Computed values

crystal & symmetry & system & functional & remark & result \\
\hline
Au4Ga & I-42m & - & GGA-PBEsol & - & mean atomic volume 18 Å³/atom \\
Ba8Cd3Cu3Zn2 & P1, no. 1 & - & optPBE-vdW & - & density of states within about 0.4 eV of the Fermi energy 0.944 states/eV per atom \\
scheelite SrWO4 & - & under +3% shear between [001] and [100] & r²SCAN & - & calculated VBM–CBM gap 4.8 eV \\
AgBiSiSe4 & C2, no. 5 & ordered variant in C2 & vdW-DF2 & doubtful: it includes the strain energy of another functional's geometry & heat of formation -0.2 eV atom⁻¹ \\